First-principles data

With HSE06, we obtain for Ga on Zr's site next to N on O's site in monoclinic ZrO2 [P21/c] (charge -1, spin 1/2, on the O site with 3 Zr at a mean 2.09 Å, about C1 symmetry) (remark: this charge is never the stable one) a total gallium spin population of -0.01 electrons, a total nitrogen spin population of 0.89 electrons, a total oxygen spin population of 0.12 electrons and a total zirconium spin population of -0.01 electrons. With DD-PBE0 on HSE06 geometries, we obtain for K on Ga's site in wurtzite GaN [P63mc] (charge +1, spin 3/2, about Cs symmetry) (remark: a state with opposed spins is lower; the ground state is unsure) a total gallium spin population of -0.05 electrons, a total potassium spin population of 0.11 electrons and a total nitrogen spin population of 2.94 electrons.